Calculated properties

According to PBE0-D3(BJ), gaseous PH2(NHtBu) has a molecular dipole moment of 1.72 D, an E(HOMO) of -6.92 eV, a theoretical E_gap (HOMO-LUMO) of 6.62 eV, a zero-point vibrational correction of 411.4 kJ mol⁻¹, a standard molar entropy at 298 K of 370 J/(mol K) and a wavenumber of the strongest IR-active mode in the harmonic approximation of 2312 cm^-1.